crystal; space group; case; method; average DOS within approximately ±0.2 eV of the Fermi level [states/eV per atom]
rhombohedral Pb2NBr; R-3m; in the Pb2NI lattice; r2SCAN+rVV10; 0.092